Cd2Zn4S2TeSe3 [Cm, no. 8], -2% [001] uniaxial strain by DFT-PBEsol -> hole effective mass (harmonic mean over directions) 0.227 m_e, strain-induced change in total energy 2.069 meV/atom, σ (uniaxial, tension positive) -1.289 GPa
Sn2GeSi5 [Cmm2, no. 35] by SevenNet-0 (machine-learned potential) -> mean atomic volume 23.9 Å³ per atom
Ba2UP2O10 [C2/m, no. 12], +0.75% (100) biaxial strain by DFT-PBEsol -> calculated bandgap energy 2.32 eV
YInOSe2 [P4/nmm, no. 129] by r2SCAN+SOC -> calculated bandgap energy 1.02 eV
PbB2ZrO6 [R-3, no. 148], pressure: 12 GPa by DFT-r2SCAN -> calculated direct band gap 4.254 eV
CTe2 [Cmce], at 6 GPa by DFT (LDA) -> calculated bandgap energy 0.00 eV
Sr2CuPd3P4 [P-4m2, no. 115], +3% (001) biaxial strain by revTPSS (remark: doubtful) -> electronic density of states near the Fermi level (within about 0.2 eV) 0.409 states/eV per atom
CsCrS2 [Immm, no. 71] by DFT-r2SCAN -> net magnetization 0.75 μB per atom
SrLaZn2Si2 [P-3m1, no. 164], +0.75% (0001) biaxial strain by sX-LDA -> calculated bandgap energy 0.00 eV
AgNiS2 [P63/mmc, no. 194], +1.5% (0001) biaxial strain by DFT-PBEsol -> mean atomic volume 17.3 Å³ per atom
Ti2CdI4 [C2/m, no. 12], +1.6% (001) biaxial strain by DFT-r2SCAN -> unit-cell edge length a 20.29 angstrom, b lattice parameter 3.794 angstrom, length of lattice vector c 6.649 angstrom, ρ_calc 4.646 g/cm³, average nearest-neighbor distance ⟨dNN⟩ 2.941 angstrom, minimum first-shell coordination distance d_min of Cd 3.794 angstrom
Rb4MoS4 [P-43m, no. 215], +2.4% shear, axes [110] and [001] by DFT-r2SCAN (remark: doubtful) -> effective mass of electrons 1.28 m_e
Cd2Be3Se5 [I-4m2, no. 119] by MACE-MPA-0 (machine-learned potential) -> formation energy from the elements -0.66 eV atom⁻¹
Sc3SnN2 [P63/mmc, no. 194] by SevenNet-l3i5 (machine-learned potential) (remark: without LO-TO splitting) -> ω_max(Γ) 516 cm^-1
HF [Fm-3m, no. 225], pressure: 1.5 GPa by rev-vdW-DF2 -> median optical excitation energy 7.222 eV
BeMg6Te7 [R3, no. 146] by DFT-PBEsol -> formation energy from the elements -0.74 eV atom⁻¹
Mn2Fe3Co2 [I4mm, no. 107] by DFT-PBEsol (remark: doubtful) -> mean atomic volume 10.4 Å³ per atom
HgO [P3221], +2% uniaxial strain along [11-20], other dimensions held by DFT (LDA) (remark: doubtful) -> hole effective mass (harmonic mean over directions) 1.975 m_e
Sr2CuInO3S [P4/nmm, no. 129] by DFT-r2SCAN -> hole effective mass (harmonic mean over directions) 1.153 m_e, median optical excitation energy 6.976 eV
YPtAlGe [Cmcm, no. 63] by DFT-r2SCAN -> maximum distance from Ge to its first-shell neighbors 2.484 angstrom
AgF, sheet, biaxially strained in plane by -1% by SevenNet-l3i5 (machine-learned potential) -> strain-induced change in total energy 1.778 meV/atom, mean normal membrane stress (tension positive) -0.990 N/m
InBr2I [P63/mmc, no. 194] by DFT-HSE06 -> ρ_calc 3.321 g/cm³, average nearest-neighbor distance ⟨dNN⟩ 2.869 angstrom, ⟨dNN⟩ (In site, 6-fold coordination) 3.380 angstrom
Rb2AgLuF6 [Fm-3m, no. 225] by rSCAN -> effective mass of electrons 0.53 m_e
Mo8Cr [I4/mmm, no. 139], -2% (001) biaxial strain by PET-OMAD-S (machine-learned potential) -> mean atomic volume 14.6 Å³ per atom
La3Ag2NiGa2Sn [Imm2, no. 44] by DFT-r2SCAN -> formation energy from the elements -0.52 eV atom⁻¹
Pt7In [Fm-3m, no. 225] by rVV10 (remark: doubtful) -> electronic density of states near the Fermi level (within about 0.2 eV) 1.122 states/eV per atom
Ti6CrSb2 [Amm2, no. 38], -1% [001] uniaxial strain by WC -> calculated bandgap energy 0.00 eV
TaV3Ni4 [Pmm2, no. 25] by DFT-PBEsol -> mean atomic volume 12.3 Å³ per atom
Cd2WNbN4 [P-6m2, no. 187], pressure: 10 GPa by DFT (LDA) -> calculated bandgap energy 0.00 eV
KTlBr2 [R-3m, no. 166] by DFT-r2SCAN -> Debye temperature derived from elastic moduli 129.3 K
Ba4WSnO8 [P4/mmm, no. 123] by SCAN -> electronic density of states near the Fermi level (within about 0.4 eV) 0.210 states/eV per atom
Cu4Ga [I-42m, no. 121] by BEEF-vdW -> electronic density of states near the Fermi level (within about 0.2 eV) 0.394 states/eV per atom